Computed values

When bis(cyclopentadienyl)dimethylhafnium adsorbed on hydroxylated m-ZrO2(-111) with 4.5 bridging OH/nm² (simulation cell cross-section 1.33 nm²) is calculated with HSE06-D3(BJ)//r2SCAN+rVV10 (remark: not checked against measurements; includes a rearrangement of the surface), the adsorption energy for molecular (undissociated) adsorption, negative if favorable is -1.40 eV.
We ran r2SCAN on trigonal NiCuSb2 in P-3m1, #164 (remark: not checked against measurements) and found that its spin-summed Fermi surface area is 26.3 Å⁻², its average carrier speed at the Fermi level is 9.20 ×10⁵ m/s and its N(E_F) is 0.348 states/(eV atom).
When HF adsorbed on amorphous SiO2 with 4.1 OH per nm² (coverage 0.69 per nm², intact) is calculated with RPA+rSE@PBEsol//r2SCAN+rVV10 (remark: not checked against measurements; one small patch, and a learned potential made the glass; the surface is metastable, as it has a lower form), the E_ads (negative for stable adsorption) is -0.67 eV.
When H interstitial in amorphous In-Ga-Zn-O (In:Ga:Zn = 2:1:1) (171-atom model no. 6) is calculated with r2SCAN (remark: a learned potential made the glass; not checked against measurements), the ⟨E⟩ over all O sites minus E of the most stable configuration found, charge state +1 is 0.75 eV and the spread (standard deviation) of the site energies over all O sites, charge state +1 is 0.35 eV.
We ran one-shot HSE06 on r2SCAN+rVV10 orbitals and geometries on a freestanding MgO thin film with (110) surfaces and 3 cation layers derived from the Fm-3m rocksalt structure (adsorbate-free) (remark: not checked against measurements; the k-mesh can miss a band edge) and found that its ionisation potential averaged over the two faces is 5.44 eV, its electron affinity averaged over both surfaces is 2.72 eV and its calculated VBM–CBM gap (counting any surface states) is 2.72 eV.
We ran r2SCAN-D4//ωB97X-D3(BJ) on gas-phase negative ion formation via e⁻ + Sn(O)H → SnH⁻ + O (remark: not checked against measurements) and found that its 0 K thermochemical threshold energy is 2.53 eV.
We ran HSE06 on near-interface O vacancy in SiO2/Si(110) (within a-SiO2, 0.2 Å beyond interface 1, first shell of 2 Si) (remark: one site in one model; shallow levels aren't counted) and found that its stable defect charge state q from VBM to CBM of Si is 0.00 e.
We ran optB88-vdW//rev-vdW-DF2 on the reaction Ti(N(CH3)2)2Cl2* + SiCl3* → Ti(N(CH3)2)2Cl* + SiCl4* on Si-terminated C54-TiSi2(111) (remark: this method puts whole depositions too far uphill) and found that its ΔE of reaction with adsorbates at infinite separation is 1.21 eV.